We ran HISS+SOC on a (010) film of InPd4Sb3 (about 11 Å thick (on the ordered crystal's own axes), with As for the outermost Sb) and found that its theoretical energy band gap is 0.00 eV. When a (10-10)-oriented NiAs-type aluminum phosphide surface (thickness t = 12.4 Å) is calculated with MGGAC, the theoretical energy band gap is 0.00 eV. Experiment gives bulk AlP (zincblende, F-43m) a band gap of 2.41 eV (298 K, indirect). We ran r²SCAN+D3(BJ) on Y6Si2CI6 [C2/m] and found that its theoretical energy band gap is 0.53 eV. We ran PBE0 on Cs2CaZn2S4 [No. 12] and found that its theoretical energy band gap is 4.29 eV. We ran HISS on a (010)-oriented Li3SbNi2O6 surface [No. 12] (thickness t = 4.5 Å) and found that its theoretical energy band gap is 4.29 eV. When a (110)-oriented Ti4InGa surface [No. 12] (thickness t = 11.4 Å) is calculated with r²SCAN+SOC, the theoretical energy band gap is 0.00 eV. We ran HSE06 on HfZrN2 [No. 150] and found that its theoretical energy band gap is 0.00 eV. We ran HISS on CsGdTe4 [P4/nbm] (remark: doubtful: the k-points may have missed a band edge, or a crossing of bands) and found that its theoretical energy band gap is 0.77 eV. We ran HSE06 on CuNbO3 [No. 148] and found that its theoretical energy band gap is 2.74 eV. Experimentally, CuNbO3 (phase not stated) has a band gap of 2.0 eV (approximate). When Mg5ZnSc3As6 [No. 146] is calculated with HSE06, the theoretical energy band gap is 0.00 eV. When a (100)-oriented Cs2PtHgBr6 surface [No. 139] (thickness t = 7.8 Å) is calculated with HSE06, the theoretical energy band gap is 2.80 eV. We ran PBEsol on a (001)-oriented film of HfZr2Rh3 (thickness ≈ 15 Å, indices referred to the ordered cell) and found that its theoretical energy band gap is 0.00 eV.